Calculated properties

orthorhombic CaGe₂O₃ (Pnma), start: r²SCAN
functional: GW (G0W0 from r2SCAN)
computed band gap: 3.78 eV

La6Ga11TaO28 (C2)
functional: hybrid DFT (HSE06)
computed band gap: 5.32 eV

monoclinic RuRb₄O₅ (C2)
functional: DFT (r2SCAN)
computed band gap: 1.32 eV

monoclinic SnHgAg₂Se₂S₂ (C2)
functional: hybrid DFT (HSE06)
computed band gap: 0.84 eV